Computed values

compound & space group & system & theory & result \\
\hline
monoclinic MnNa$_3$F$_7$ & Cm, no. 8 & - & r2SCAN+U & ΔE$_f$ -2.8 eV atom⁻¹ \\
orthorhombic PaBaS$_3$ & Pnma, no. 62 & - & r2SCAN+rVV10 & avg. Bader charge (Ba) 1.53 e; avg. Bader charge (Pa) 2.24 e; avg. Bader charge (S) -1.25 e \\
orthorhombic NiRh$_2$Sb & Pmmn, no. 59 & Sb-121 Moessbauer spectrometry & r2SCAN meta-GGA & antimony isomer shift referenced to InSb 3.38 mm/s; Sb quadrupole coupling constant -1.38 mm/s; V$_{zz}$(Sb) 3.14 ×10²¹ V/m²; EFG asymmetry parameter η at the Sb site 0.39 \\
tetragonal CuY$_2$Ca & P4/mmm, no. 123 & - & r2SCAN meta-GGA & bulk resistivity times mean free path along the axis where the product is largest 21.3 ×10⁻¹⁶ Ω m² \\
trigonal IrRu$_2$Sc$_3$ & P$\bar{3}$m1, no. 164 & - & r2SCAN meta-GGA & avg. Bader charge (Sc) 1.53 e; avg. Bader charge (Ru) -1.35 e; avg. Bader charge (Ir) -1.90 e \\
NaRhF6 & C2/m & - & r2SCAN meta-GGA & effective density of states for holes at room temperature 4.3e+20 cm⁻³; energy separation to the next valence band of the same spin 1.81 eV; E$_{VBM}$ − E$_{VBM}$(opposite spin) 0.55 eV \\
SrBe2F6 & C2/c & - & r2SCAN meta-GGA & calculated minimum direct band gap 8.30 eV \\
tetragonal ZnPd$_2$Hf & P4/mmm, no. 123 & - & r2SCAN meta-GGA & bulk resistivity times mean free path along the axis where the product is largest 11.7 ×10⁻¹⁶ Ω m² \\